Calculated properties

A (101)-oriented surface of La<sub>2</sub>Sb (P4/nmm) (4.1 Å thick) was studied in DFT (r2SCAN), where its work function equals 2.7 eV.

Within DFT (r2SCAN), the (110) surface of RhZn8 (I4/mmm) (11.5 Å film) is found to have a work function of 4.3 eV.

Within DFT (PBEsol), the (100) surface of NiHfAs2 (P4/nmm) (7.6 Å film) is found to have a work function of 4.5 eV.

A two-dimensional (2D) nanosheet of NbTe<sub>4</sub>W (Cm) (1 ML) was studied in vdW-DF2 (remark: doubtful), where its work function equals 5.1 eV.

Within hybrid DFT (HSE06), a neutral Os-on-Cl antisite in a sheet of OsO2Cl2 (20-atom cell) (remark: doubtful) is found to have a work function of 6.6 eV.

A (110)-oriented film of SbScSe (~11 Å thick, indexed on the ordered crystal's axes, outermost Sc replaced by Al) was studied in DFT (LDA), where its work function equals 4.1 eV.

The (001) surface of NbV2Ga2 (C2/m) (9.7 Å film) was studied in hybrid DFT (HSE06) (remark: doubtful), where its work function equals 2.8 eV.

A (110)-oriented surface of Co<sub>2</sub>Ni<sub>3</sub>Pd<sub>2</sub> (Imm2) (10.4 Å thick) was studied in DFT (r2SCAN), where its work function equals 4.8 eV.

Within DFT (r2SCAN), a (100)-oriented surface of MgNi<sub>2</sub>Si<sub>2</sub> (I4/mmm) (7.6 Å thick) is found to have a work function of 4.7 eV.

Within HSEsol, a (001)-oriented film of MnSi<sub>2</sub> (manganese disilicide) (thickness ≈ 15 Å, Au substituted for the outermost Si) (remark: doubtful) is found to have a work function of 4.9 eV.

Within GAM, a (101)-oriented surface of Hf<sub>5</sub>NbRu<sub>4</sub> (P4/mmm) (12.6 Å thick) is found to have a work function of 3.6 eV.

Within HSE12s, a (10-10)-oriented surface of CoGeSc (P-62m) (16.5 Å thick) is found to have a work function of 3.5 eV.